Simulation summary

DFT-r2SCAN predicts that YIrSi3 [I4mm, tetragonal] has a n(Y 4d) per atom summed over filled states of 2.1, an occupied Y 4d band center relative to the Fermi level of -3.48 eV, a n(Ir 5d) per atom summed over filled states of 8.1, an occupied Ir 5d band center relative to the Fermi level of -4.15 eV, a n(Si 3p) per atom summed over filled states of 2.8 and an occupied Si 3p band center relative to the Fermi level of -4.54 eV.

DFT-r2SCAN predicts that La2RuAgZn [P21/m, monoclinic] has a n(La 5d) per atom summed over filled states of 2.3, an occupied La 5d band center relative to the Fermi level of -1.95 eV, a n(La 4f) per atom summed over filled states of 0.2, an occupied La 4f band center relative to the Fermi level of -1.61 eV, a n(Ru 4d) per atom summed over filled states of 7.4 and an occupied Ru 4d band center relative to the Fermi level of -2.01 eV.

r2SCAN+U+rVV10 predicts that Tl2SrCrCl6 [P-1, triclinic] has a n(Tl 6s) per atom summed over filled states of 2.0, a centroid of the occupied Tl 6s PDOS (E_VBM = 0) of -4.75 eV, a n(Tl 6p) per atom summed over filled states of 0.7, a n(Cr 3d) per atom summed over filled states of 4.6, a centroid of the occupied Cr 3d PDOS (E_VBM = 0) of -1.97 eV and a n(Cl 3p) per atom summed over filled states of 5.6.

DFT-r2SCAN gives Ba2Ni3As4 [Fmmm, orthorhombic] a n(Ba 5p) per atom summed over filled states of 6.0, an occupied Ba 5p band center relative to the Fermi level of -13.83 eV, a n(Ni 3d) per atom summed over filled states of 8.9, an occupied Ni 3d band center relative to the Fermi level of -1.87 eV, a n(As 4s) per atom summed over filled states of 1.8 and an occupied As 4s band center relative to the Fermi level of -10.88 eV.

DFT-r2SCAN predicts that LaMg5 [P6/mmm, hexagonal] has a n(La 5d) per atom summed over filled states of 2.9, an occupied La 5d band center relative to the Fermi level of -1.23 eV, a n(La 4f) per atom summed over filled states of 0.1 and an occupied La 4f band center relative to the Fermi level of -0.80 eV.

DFT-r2SCAN gives MnCo4Sn6 [Cm, monoclinic] a n(Mn 3d) per atom summed over filled states of 5.4, an occupied Mn 3d band center relative to the Fermi level of -3.79 eV, a n(Co 3d) per atom summed over filled states of 8.1, an occupied Co 3d band center relative to the Fermi level of -1.89 eV, a n(Sn 5s) per atom summed over filled states of 1.5 and an occupied Sn 5s band center relative to the Fermi level of -7.88 eV.

DFT-r2SCAN gives Ca4ZrTa3N8 [R-3m, rhombohedral] a n(Zr 4d) per atom summed over filled states of 2.2, an occupied Zr 4d band center relative to the Fermi level of -4.72 eV, a n(Ta 5d) per atom summed over filled states of 2.9, an occupied Ta 5d band center relative to the Fermi level of -4.83 eV, a n(N 2p) per atom summed over filled states of 4.4 and an occupied N 2p band center relative to the Fermi level of -4.59 eV.

DFT-r2SCAN gives Ca3LaPt8 [R3m] a n(La 5d) per atom summed over filled states of 2.4, an occupied La 5d band center relative to the Fermi level of -3.29 eV, a n(La 4f) per atom summed over filled states of 0.2, an occupied La 4f band center relative to the Fermi level of -2.58 eV, a n(Pt 5d) per atom summed over filled states of 9.1 and an occupied Pt 5d band center relative to the Fermi level of -3.40 eV.